## orthorhombic LaInO3 (space group Pnma), (001) surface, ending in O over 2 O and La, from the bulk band edges
DFT-r2SCAN results
ionization potential: 5.6 eV

## AlFeO4Zn (space group Imma), (001) surface, terminated by a half-occupied layer of Al2O4, with Zn beneath, from the bulk band edges
DFT-HSE06 results
ionization potential: 9.1 eV

## As3Ga5Se3 (space group Pmm2), F_Se, site 1b at 0 0.5 0.76
DFT-HSE06 results
transition level ε(+1/-1) measured from the VBM: 1.27 eV
transition level ε(+1/-1) measured down from the CBM: 0.20 eV

## BaNbO6V (space group P3), (10-10) surface, terminated by a half-occupied layer of BaO2, with V beneath, from the bulk band edges
DFT-HSE06 results
ionization potential: 7.3 eV

## CuGeS7Y3 (space group P63), N_S, site 2b at 1/3 2/3 0.79
r2SCAN with HSE06 band edges results
remark: further charges may be stable
no. of unpaired electrons for defect charge 0: 1
no. of unpaired electrons for defect charge -1: 0.00

## BaCa2Mg9 (space group R-3m), (01-12) surface, terminated by 3 Mg, with Ca beneath
DFT-r2SCAN results
tensile surface stress τ averaged over in-plane directions: 0.2 N/m

## Al2AuPtTi2 (space group P-6m2), (10-10) surface, AuAl-terminated, with 2 Ti beneath
DFT-r2SCAN results
work function φ: 5.0 eV

## P4Sr3 (space group Fdd2), (130) surface, P-terminated, with 3 P beneath, from the bulk band edges
r2SCAN+rVV10 results
ionization potential: 3.9 eV